First-principles data

| formula | symmetry | case | functional | remark | result |
|---|---|---|---|---|---|
| cubic Al4AsN3 | P-43m | - | SCAN | - | calculated energy gap between occupied and unoccupied states 0.000 eV |
| monoclinic GeC3O8 | C2 | N_O (site 4 of 4), 6.25% N doping | mBJ | - | calculated energy gap between occupied and unoccupied states 3.729 eV |
| TiSi2-type RuAl2 | - | neutral Al_Ru, 24-atom supercell | GGA-PBEsol | - | calculated energy gap between occupied and unoccupied states 0.000 eV |
| tetragonal ordered InAs0.5P0.5 | P-4m2 | C_P (site 1 of 2), sublattice concentration 1/6 | optB88-vdW | - | calculated energy gap between occupied and unoccupied states 0.000 eV |
| orthorhombic ZrPtSi | Pnma | - | LDA | - | calculated energy gap between occupied and unoccupied states 0.000 eV |
| rhombohedral KPt2Se3 | R-3m | neutral Va_Se, 24-atom supercell | WC | - | calculated energy gap between occupied and unoccupied states 0.085 eV |
| monoclinic In3Ga4P5As2 | Cm | neutral Va_P (site 3 of 5), 28-atom supercell | GGA-PBEsol | - | calculated energy gap between occupied and unoccupied states 0.000 eV |
| beta-Sn3N4 | P63/m | - | LDA | - | calculated energy gap between occupied and unoccupied states 0.000 eV |
| orthorhombic CdHgSeTe | Pmm2 | - | GGA-PBE | - | calculated energy gap between occupied and unoccupied states 0.000 eV |
| orthorhombic SnSi5 | Fmm2 | neutral Va_Sn (site 1 of 2), 36-atom supercell | r²SCAN | doubtful: the moment doesn't fit the electron count, so bands are partly filled on this k-mesh | calculated energy gap between occupied and unoccupied states 0.000 eV |
| tetragonal In4PbTe3 | I4/mcm | Br_Te (10-fold site), 16.7% Br doping | TPSS | - | calculated energy gap between occupied and unoccupied states 0.000 eV |
| trigonal ordered Ge0.75Si0.25 | P3m1 | As_Ge (site 4 of 6), 16.7% As doping | MS2 | - | calculated energy gap between occupied and unoccupied states 0.000 eV |
| In3As2Sb | P1 | neutral In vacancy (site 5 of 6), 24-atom cell | r²SCAN | - | calculated energy gap between occupied and unoccupied states 0.000 eV |
| monoclinic SnGe3Si2N8 | Pm | neutral Va_Ge (site 3 of 3), 28-atom supercell | PBEsol0 | - | calculated energy gap between occupied and unoccupied states 1.660 eV; net spin magnetization integrated over the cell 4 Bohr magnetons; max. atomic spin moment ms 0.704 Bohr magnetons |
| rhombohedral Pb3SnSe4 | R-3m | - | LDA | - | calculated energy gap between occupied and unoccupied states 0.200 eV |
| AlB2N3 | Imm2 | C substituting for N (4-fold site), 1 in 15 | PBE0@PBE | - | calculated energy gap between occupied and unoccupied states 2.514 eV; net spin magnetization integrated over the cell 1 Bohr magnetons; max. atomic spin moment ms 0.204 Bohr magnetons |
| rhombohedral HgZnSTe | R3m | - | LDA | - | calculated energy gap between occupied and unoccupied states 0.000 eV |
| rhombohedral In3GaPAs3 | R3m | neutral As_Ga, 32-atom supercell | GGA-PBEsol | - | calculated energy gap between occupied and unoccupied states 0.000 eV |
| orthorhombic hafnium pentatelluride | Cmcm | neutral Va_Te (next to 1 Hf and 5 Te), 36-atom supercell | HSE | doubtful: the step to a band edge, which was taken from another method's bands, may not hold here | calculated energy gap between occupied and unoccupied states 0.000 eV |
| CaCH2O3Cl | C2/m | Se substituting for Cl, 1 in 4 | GGA-PBE | - | calculated energy gap between occupied and unoccupied states 0.361 eV |
| monoclinic InGa2As3 | Pm | - | GGA-PBEsol | - | calculated energy gap between occupied and unoccupied states 0.000 eV |
| orthorhombic La4Se3O4 | Amm2 | Sb_Se (13-fold site), sublattice concentration 1/9 | PW91 | - | calculated energy gap between occupied and unoccupied states 0.000 eV |
| trigonal Ti3O | P-31c | neutral B_i, 48-atom supercell | r²SCAN | - | calculated energy gap between occupied and unoccupied states 0.000 eV |
| KNaLi6Pb2O8 | P1 | - | PBE0 | - | calculated energy gap between occupied and unoccupied states 3.591 eV |